DFT results

crystal & symmetry & system & method & remark & result & lab value \\
\hline
gaseous GeH(NMe2)⁺ & - & doublet, cation of: (dimethylamido)hydridogermanium & ωB97X-D3(BJ) & - & E_ZPE 2.444 eV & - \\
methylated amorphous SiO₂ with 2.8 Si-CH₃/nm² and 1.4 OH/nm² (model of SiOCH) & - & reaction O-H* + SiH3(NSi2H6) → O-SiH2(NSi2H6)* + H2, 1.45 nm² cell & optB88-vdW//r²SCAN+rVV10 & not checked against measurements; one patch of a glass that a learned potential made; the slab may have a lower form & ΔE, separated reactants → adsorbed products -1.67 eV; reaction energy to the fully separated products, referenced to the separated reactants -1.59 eV; product desorption energy 0.08 eV & - \\
fcc Ni & - & migration of the Pt(Ni)–V(Ni) pair, path: the lowest for long-range travel & RPBE & a rival form or path lies close; this method missed its lab check & diffusion barrier at -1.5% volume change under isotropic (hydrostatic) strain 1.318 eV; diffusion barrier at +1.5% volume change under isotropic (hydrostatic) strain 1.273 eV; diffusion barrier with -2% equibiaxial strain applied in the (111) plane (most favourable orientation) 1.300 eV; diffusion barrier with +2% equibiaxial strain applied in the (111) plane (most favourable orientation) 1.202 eV; migration energy at -1% strain under uniaxial stress along [100], most favorable orientation 1.261 eV; migration energy at +1% strain under uniaxial stress along [100], most favorable orientation 1.218 eV & - \\
acid dissociation [NbOF(OH)₃(H₂O)]⁻ ⇌ [NbOF(OH)₄]²⁻ + H⁺ in aqueous solution & - & - & DLPNO-CCSD(T)/CBS//B3LYP-D4 plus ωB97M-V/SMD solvation with no outer waters and a literature proton hydration energy & the same calculation in ωB97M-V/SMD missed its lab check; the method's mean absolute error on like measurements is 4.4 log units & pK_a at 25 °C 16.0 & - \\
Si₂Cl₆/m-HfO₂(-111) adsorption system, fluorinated surface with 18.3 fluorine atoms/nm² & - & coverage 0.76 per nm², intact & r²SCAN+rVV10 & not checked against measurements; the surface is metastable, as it has a lower form & E_ads (negative for stable adsorption) -0.56 eV & - \\
aqueous cleavage of the Si-O bond of Si(CH3)(OH)2-OSiH3 (a cluster model of a low-k organosilicate) by NH2OH (by its O) & - & 3 further explicit waters, etchant at 1 mol/L, associative path & PBE0-D3(BJ)/SMD//B3LYP-D4 & this method missed its lab check & largest free energy barrier at 25 °C measured from the reactants or any preceding minimum 95.3 kJ/mol; log10 of the per-bond transition state theory rate in s⁻¹ at 25 °C in 1 M etchant -3.9 & - \\
Ru(0001) with one hcp-bound O atom per four top-layer Ru atoms (2×2 periodicity) & - & surface Ru atom (bonded to O and 9 Ru, and to Cl of the adsorbate; 1.1 Å below the adsorbate-free surface's top heavy atom; one of 4 alike) beside reacted Si(nPr)Cl3 (split into C3H7ClSi (on O and Ru) and 2 × Cl (on Ru)), coverage 0.99 per nm² & PBEsol ΔSCF on r²SCAN+rVV10 geometries & its lab check passed, but had no case like this; other products may be lower & Ru 3d5/2 binding energy (referenced to the Fermi level, calibrated to one measured line) 280.09 eV; EB(Ru 3d5/2) − EB(substrate Ru 3d5/2) 0.10 eV & - \\
slab model of the orthorhombic Pca21 Hf₀.₅Zr₀.₅O₂ (100) surface (free-standing, 6 cation layers) & - & polar axis c, Hf and Zr in alternate planes, with 3 H2O taken up on each face per 26 Å² cell & r²SCAN+rVV10 & not checked against measurements; some molecules are loosely bound and turn easily; sensitive to the arrangement of H; the k-mesh can miss a band edge & IE (positive polar face) 5.36 eV; ionization energy (IE) at the face with negative polarization charge 6.66 eV; EA of the positively polarized surface 0.74 eV; P− surface electron affinity 2.04 eV; theoretical energy band gap (counting any surface states) 4.61 eV & - \\
kotulskite (PdTe) & #194 & - & DFT-PBEsol & - & unit-cell parameter a 4.158 Å; unit-cell parameter c 5.616 Å & a = 4.152, c = 5.672 Å (NiAs type, 298 K) \\
cubic Cu & #225 & free-standing 3.04 nm thick (100) film, 17 atomic layers & PBEsol on rescaled r²SCAN geometries & this method missed its lab check on elements' work functions & WF 4.64 eV & - \\
β-Si3N4(0001) with 6.0 NH2 and 6.0 NH per nm² & - & band of the bend of CH bonded to two C and Hf (the 2nd highest in wavenumber of 5 such; 3 modes per cell) at the reacting site after the step N-H* + Hf(MeCp)2Me(OMe) → N-Hf(MeCp)2(OMe)* + CH4, 1.5 nm² cell & r²SCAN+rVV10 & not checked against measurements; the product may have lower forms & IR intensity per cell with the field normal to the surface 1.2 km/mol & - \\
InGaZnO₄ (amorphous, 6.9 surface OH per nm²) & - & Cl atom (bonded to B; accepting 2 H bonds from O) of intact adsorbed BCl3, coverage 0.86 per nm² & r²SCAN ΔSCF on r²SCAN+rVV10 geometries & its lab check passed, but had no case like this; one small patch, and a learned potential made the glass; the surface is metastable, as it has a lower form; a bond of the surface opens & Cl 2p3/2 binding energy (referenced to the vacuum level of the adsorbate-free surface, calibrated to one measured line) 204.11 eV & - \\